Simulation summary

Si substituting for Se (Si_Se) in orthorhombic antimony triselenide in Pnma (4c site, 3-fold coordinated by antimony, average site–Sb distance 2.87 Å) was studied in DD-RSH-CAM, where its transition level (4+/2+) above Ev equals 0.55 eV, its transition level (4+/2+) below Ec equals 0.82 eV, its transition level (2+/0) above Ev equals 0.71 eV, its transition level (2+/0) below Ec equals 0.66 eV, its transition level (0/2-) above Ev equals 1.00 eV and its transition level (0/2-) below Ec equals 0.37 eV.
Within r2SCAN meta-GGA, Fe at an interstitial site paired with Zn at a substitutional site (Feᵢ–Zn_Si) in diamond cubic silicon in Fd3̄m (global-minimum configuration found for each charge state) is found to have an acceptor level (0/-) above Ev of 0.50 eV, a shift per unit pressure of the (0/-1) defect level measured from the valence band edge, ET − EV of -11 meV/GPa and a pressure coefficient of the (0/-1) transition level relative to the conduction band, as depth below the CBM of -6 meV/GPa.
Sn substituting for Zn (Sn_Zn) in cubic zinc telluride (global-minimum configuration found for each charge state) was studied in DD-r²SCAN (remark: not checked against measurements), where its double donor level (2+/+) above Ev equals 0.77 eV, its shift per unit pressure of the (+2/+1) defect level measured from the valence band edge, ET − EV equals 1 meV/GPa and its pressure coefficient of the (+2/+1) transition level relative to the conduction band, as depth below the CBM equals 105 meV/GPa.
Within DD-r²SCAN, Sc substituting for Hf paired with Mg substituting for Hf (Sc_Hf–Mg_Hf) in monoclinic hafnia in P2₁/c (global-minimum configuration found for each charge state) (remark: its two charges lie on unlike sites or axes; not checked against measurements) is found to have an acceptor level (0/-) above Ev of 1.38 eV, a shift per unit pressure of the (0/-1) defect level measured from the valence band edge, ET − EV of -4 meV/GPa and a pressure coefficient of the (0/-1) transition level relative to the conduction band, as depth below the CBM of 12 meV/GPa.
C on O's site in β-Ga2O3 in C2/m (on the 4i site with 3 Ga neighbours at a mean 1.87 Å) was studied in DD-RSH-CAM (remark: an unsure finite-size correction; the host's gap may be too wide), where its transition level (6+/4+) above Ev equals 2.97 eV and its transition level (6+/4+) below Ec equals 2.75 eV.
Within r2SCAN meta-GGA, substitutional N on the O site in amorphous Ga-Zn-O (Ga:Zn = 1:2) (on O site, pre-defect bond distances 1.85 Å to Ga and 2.01/2.01/2.10 Å to Zn) (remark: a learned potential made the glass; not checked against measurements, and a related check on crystals missed; one site in one model; may include the glass's own relaxation) is found to have a transition level (+/-) above Ev of 0.27 eV.
Within HISS, Fe substituting for Hf (Fe_Hf) in hafnon (hafnium orthosilicate) (spin state with total moment 6 μB for defect charge 0 and 5 μB for defect charge -1) (remark: the spin is unsure; this method missed its lab check) is found to have an acceptor level (0/-) above Ev of 1.17 eV and an acceptor level (0/-) below Ec of 7.04 eV.
Sb substituting for Ga (Sb_Ga) in gallium aluminum phosphide Ga₃AlP₄ in P4̄3m (ordered alloy) was studied in DD-RSH-CAM, where its double donor level (2+/+) above Ev equals 1.23 eV, its double donor level (2+/+) below Ec equals 1.15 eV, its donor level (+/0) above Ev equals 1.57 eV and its donor level (+/0) below Ec equals 0.80 eV.